First-principles data

Q: What does r²SCAN give for a neutral Nb vacancy in TiNbB4 (space group P-3m1) (54-atom cell)?
A: The N(E) within ~0.4 eV of EF is 0.196 states/eV per atom.

Task: estimate the PET-OMat-S (machine-learned potential) result for orthorhombic MoNb2Si6 (space group C222).
Answer: mean atomic volume 14.4 Å^3/atom

Q: What does GGA-PBEsol give for the (101) tetragonal Mn2CsP2 surface (space group I4/mmm) (11.1 Å thin film)?
A: The N(E) within ~0.2 eV of EF is 0.587 states/eV per atom, the spin polarization near EF is -48.88 % and the maximum site-projected spin moment is 2.984 μB.

Task: estimate the DFT-LDA result for a sheet of ZrSeTe (space group P-3m1) (2 layers).
Answer: N(E) within ~0.2 eV of EF 0.237 states/eV per atom